[ωB97X-D3(BJ)] gaseous YCl2(NiPr2), name: dichloro(diisopropylamido)yttrium: Y-Cl distance (center to ligand) = 2.480 Å, Y-N distance = 2.104 Å, Cl-Y-Cl angle = 127 degrees, smallest Cl-Y-N angle = 116 degrees, largest Cl-Y-N angle = 117 degrees
[ωB97X-D3(BJ)] the gas-phase ligand exchange YCl3 + AlI3 → YCl2I + AlClI2: Y-Cl distance (reacting bond in the first reactant) = 2.43 Å, Y-Cl Mayer bond order (reacting bond in the first reactant) = 1.02, Hirshfeld charge on the Y in the first reactant = 0.87 e, Al-I distance (reacting bond in the second reactant) = 2.43 Å, Al-I Mayer bond order (reacting bond in the second reactant) = 1.29, Hirshfeld charge on the Al in the second reactant = 0.35 e